Crystal & Symmetry & System & Method & Closest manganese–sulfur distance, charge state +2 [angstrom] & Closest manganese–sulfur distance, charge state +1 [angstrom] & Closest manganese–sulfur distance, charge state 0 [angstrom] \\
\hline
Ge$_4$Se$_3$S & #2 & Mn$_\text{i}$ center, alloy with an ordered atomic arrangement & r²SCAN+rVV10 & 2.36 & 2.28 & 2.23 \\